Calculated properties

formula, case, method, remark, C_Q(⁶⁷Zn) [MHz], EFG asymmetry parameter η
reduced-density amorphous InGaZnO4 (ρ = 5.53 g cm⁻³), "Zn atom (bonded to 4 O; 3.47 Å from the defect) at an O vacancy holding two H (charge 0; as two H on metals; the missing O was bonded to 1 In and 2 Ga; nearest metals Ga at 1.6 Å, In at 2.2 Å, Ga at 2.5 Å, Zn at 2.9 Å and Ga at 3.6 Å)", DFT-r2SCAN, such values missed their lab check; a learned potential made the glass, -13.5, 0.54